[RPBE ΔSCF on r2SCAN+rVV10 geometries] pristine RuAl (110) facet, surface Al atom (bonded to 6 Ru and 3 Al, and to 2 C and Ru of the adsorbate; 0.1 Å below the adsorbate-free surface's top heavy atom) beside intact adsorbed tricarbonyl(1,3-cyclohexadiene)ruthenium, 1.00 nm⁻² coverage (remark: its lab check passed, but had no case like this): Al 2p3/2 binding energy shift relative to the substrate peak = 0.74 eV
[PBEsol ΔSCF on r2SCAN+rVV10 geometries] bare NiAl(110), Al atom (bonded to H and N, and to 2 Ni of the surface) of intact adsorbed AlH3(NMe3), coverage 1.08 per nm² (remark: its lab check passed, but had no case like this): Al 2p3/2 binding energy shift relative to the substrate peak = 0.72 eV